We ran PBEsol on a neutral F monovacancy in Cs2KMoF6 (Fm-3m, cubic) (30-atom cell, from the pure elements) and found that its formation energy is 5.55 eV.

When a neutral Al-on-La antisite in La3AlO (Pm-3m, cubic) (40-atom cell, from the pure elements) is calculated with HSE06 (remark: doubtful: it includes the strain energy of another functional's geometry), the formation energy is 1.93 eV.

When a neutral Si monovacancy in K3SiTe3 (C2/m, monoclinic) (28-atom cell, from the pure elements) is calculated with PBEsol, the formation energy is 2.70 eV.

When neutral O at an interstitial site in LaPdAl11 (P-1, triclinic) (26-atom cell, from the pure elements) is calculated with LDA (remark: doubtful: it includes the strain energy of another functional's geometry), the formation energy is -4.65 eV.

We ran rMS-RPBEl on a neutral Sr interstitial in Sr4RuGaO8 (Cmmm, orthorhombic) (28-atom cell, from the pure elements) (remark: not the ground state; doubtful: it includes the strain energy of another functional's geometry) and found that its formation energy is 2.43 eV.

We ran r2SCAN+rVV10 on a neutral Fe monovacancy (site 2 of 2) in FeNi2 (P-62m, hexagonal) (27-atom cell, Fe-rich) and found that its formation energy is 1.07 eV.

We ran r2SCAN+D4+SOC on neutral H at an interstitial site in Ga8Te4SeS3 (Pm, monoclinic) (32-atom cell, from the pure elements) (remark: doubtful: it includes the strain energy of another functional's geometry) and found that its formation energy is 1.39 eV.

When a neutral S-on-Se antisite (site 3 of 5) in Pb5SnSSe5 (P1, triclinic) (36-atom cell, from the pure elements) is calculated with PET-OMat-S (machine-learned potential), the formation energy is 0.07 eV.

When a neutral Pt-on-Ir antisite in Mg3Ir2PtIn3 (P-62m, hexagonal) (27-atom cell, from the pure elements) is calculated with r2SCAN+SOC (remark: doubtful: it includes the strain energy of another functional's geometry), the formation energy is -0.83 eV.

When a neutral Sb-on-Ga antisite (site 3 of 3) in Ga6AsSb5 (C2, monoclinic) (36-atom cell, from the pure elements) is calculated with LDA (remark: doubtful: it includes the strain energy of another functional's geometry), the formation energy is 1.47 eV.

When a neutral Si vacancy (next to 3 C) in Si4C3Ge (Pmc21) (32-atom cell, from the pure elements) is calculated with PBEsol, the formation energy is 3.31 eV.

We ran PBEsol on a neutral Te-on-S antisite in Pb6S2Se3Te (P-3m1) (48-atom cell, from the pure elements) and found that its formation energy is 0.59 eV.

We ran SevenNet-0 (machine-learned potential) on a neutral Zr interstitial in dizirconium carbide (P-3m1, trigonal) (27-atom cell, C-rich) and found that its formation energy is 5.10 eV.

We ran HSE06 on a neutral Cu vacancy (site 4 of 4) in ScCu8Sn3 (P3m1) (36-atom cell, from the pure elements) (remark: doubtful: it includes the strain energy of another functional's geometry) and found that its formation energy is 0.71 eV.

We ran PBEsol on neutral N at an interstitial site in CaW2B6 (Immm, orthorhombic) (27-atom cell, from the pure elements) and found that its formation energy is 0.95 eV.

When a neutral Si-on-Sn antisite in Si4Ge3Sn (Amm2) (32-atom cell, from the pure elements) is calculated with r2SCAN, the formation energy is -0.59 eV.

We ran PET-OMat-S (machine-learned potential) on a neutral P monovacancy (site 2 of 3) in GaAlPSb (P3m1, trigonal) (48-atom cell, from the pure elements) and found that its formation energy is 2.56 eV.

When a neutral O interstitial in MnPd3 (P63/mmc) (24-atom cell, Mn-rich) is calculated with PBEsol, the formation energy is -0.28 eV.

We ran N12 on a neutral B-on-N antisite in Ti2BN (Cmcm) (32-atom cell, from the pure elements) (remark: doubtful: it includes the strain energy of another functional's geometry) and found that its formation energy is 2.09 eV.

When neutral C at an interstitial site in SrAg2Zn (R-3m, rhombohedral) (32-atom cell, from the pure elements) is calculated with LDA (remark: doubtful: it includes the strain energy of another functional's geometry), the formation energy is 2.74 eV.

We ran HSE06 on neutral Li at an interstitial site in CoBiAsO5 (P-1, triclinic) (32-atom cell, from the pure elements) (remark: doubtful: it includes the strain energy of another functional's geometry) and found that its formation energy is 0.35 eV.

We ran PBEsol on neutral H at an interstitial site in Hf4AlC3 (P63/mmc, hexagonal) (48-atom cell, from the pure elements) and found that its formation energy is -0.55 eV.

When a neutral O monovacancy (3-fold site) in yttrium tantalate (Pmn21, orthorhombic) (24-atom cell, from the pure elements) is calculated with r2SCAN, the formation energy is 6.49 eV.

When a neutral Se vacancy (6-fold site) in MgY3Sc3Se8 (R-3m) (30-atom cell, from the pure elements) is calculated with BEEF-vdW (remark: doubtful: it includes the strain energy of another functional's geometry), the formation energy is 3.69 eV.

When a neutral Pd monovacancy (6-fold site) in Pd2AgS3 (P-3m1, trigonal) (36-atom cell, from the pure elements) is calculated with HSE06 (remark: doubtful: it includes the strain energy of another functional's geometry), the formation energy is 4.31 eV.

We ran LDA on neutral H at an interstitial site in BaScIrO6 (P312, trigonal) (27-atom cell, from the pure elements) (remark: doubtful: it includes the strain energy of another functional's geometry) and found that its formation energy is -1.63 eV.

We ran LDA on a neutral Hf monovacancy (site 4 of 4) in Hf4TiS4Se6 (P3m1, trigonal) (45-atom cell, from the pure elements) (remark: doubtful: it includes the strain energy of another functional's geometry) and found that its formation energy is 7.22 eV.

We ran PBEsol on a neutral N monovacancy (next to 3 Mo, 1 Ta and 2 W) in TaWMo2N4 (C2, monoclinic) (24-atom cell, from the pure elements) and found that its formation energy is 1.11 eV.

When a neutral O monovacancy (3-fold site) in manganese tungstate (Cmcm, orthorhombic) (36-atom cell, from the pure elements) is calculated with PBEsol (remark: not the ground state), the formation energy is 5.37 eV.

We ran r2SCAN on neutral H at an interstitial site in YIr3 (C2/m, monoclinic) (36-atom cell, Y-rich) and found that its formation energy is 0.32 eV.

We ran vdW-DF2 on neutral Li at an interstitial site in Y4ScP5 (I4/m, tetragonal) (30-atom cell, from the pure elements) (remark: doubtful: it includes the strain energy of another functional's geometry) and found that its formation energy is 0.78 eV.

We ran r2SCAN on a neutral F interstitial in α-cristobalite beryllium fluoride (48-atom cell, Be-rich) and found that its formation energy is 6.95 eV.